DFT results

[HSE06] intermetallic V3Ag2 (110) (I4/mmm, #139), t_film = 6.4 Å: work function φ = 4.29 eV
[PBEsol] copper selenide Cu8Se (I4/mmm, #139), (100) surface plane, t_film = 11.7 Å (remark: doubtful: the cells may differ in a second way, such as a distortion that only some of them made, so their differences needn't come from the stated change): work function φ = 4.90 eV
[r²SCAN] intermetallic ScHf2Rh4Zn (10-10) (R-3m, #166), t_film = 6.4 Å: work function φ = 3.73 eV
[rVV10] Nb2WS5Se (Cm, #8), sheet, 2 monolayers (remark: doubtful): work function φ = 6.11 eV
[LDA] MoVSeTe3 (C2/m, #12), sheet, 4 monolayers: work function φ = 5.09 eV
[r²SCAN] LaAu2 (Imma), (110) surface, 7.8 Å film: work function φ = 3.35 eV
[r²SCAN] intermetallic Nb4W2Mo3 (11-20) (P-3m1, #164), t_film = 4.5 Å: work function φ = 4.44 eV
[r2SCAN+D3(BJ)] scandium copper zinc silicide Sc3CuZn3Si2 (P-62m, #189), (10-10) surface plane, t_film = 5.5 Å: work function φ = 3.53 eV